Calculated properties

Within detailed balance with unit sticking on optB88-vdW//rev-vdW-DF2, iodine adatom on the aluminum-terminated Ni<sub>2</sub>Al<sub>3</sub>(10-11) surface (remark: the same calculation in rev-vdW-DF2 missed its lab check on binding energies) is found to have a log10(k<sub>des</sub>/s⁻¹) at 200 °C of -21.6, a log10(k<sub>des</sub>/s⁻¹) at 300 °C of -15.4 and a log10(k<sub>des</sub>/s⁻¹) at 400 °C of -11.1.
Within detailed balance with unit sticking on rev-vdW-DF2, H2O2 adsorbed on Co(0001) (remark: this method missed its lab check on binding energies; some starts fell apart, so it may be short-lived) is found to have a log10(k<sub>des</sub>/s⁻¹) at 200 °C of 9.7, a log10(k<sub>des</sub>/s⁻¹) at 300 °C of 10.6 and a log10(k<sub>des</sub>/s⁻¹) at 400 °C of 11.2.
CH3Cl adsorbed on Al-terminated D023-ZrAl3(110) was studied in detailed balance with unit sticking on optB88-vdW//rev-vdW-DF2 (remark: the same calculation in rev-vdW-DF2 missed its lab check on binding energies), where its log10(k<sub>des</sub>/s⁻¹) at 200 °C equals 10.7, its log10(k<sub>des</sub>/s⁻¹) at 300 °C equals 11.2 and its log10(k<sub>des</sub>/s⁻¹) at 400 °C equals 11.6.
Within detailed balance with unit sticking on optB88-vdW//rev-vdW-DF2, CF<sub>2</sub>CCHCCF on the θ-CuAl<sub>2</sub>(101) surface terminated by Al and Cu (remark: the same calculation in rev-vdW-DF2 missed its lab check on binding energies) is found to have a log10(k<sub>des</sub>/s⁻¹) at 200 °C of -21.7, a log10(k<sub>des</sub>/s⁻¹) at 300 °C of -14.4 and a log10(k<sub>des</sub>/s⁻¹) at 400 °C of -9.3.